TiNbIn (P6_3/mmc)
functional: r2SCAN
ΔHf: -0.19 eV per atom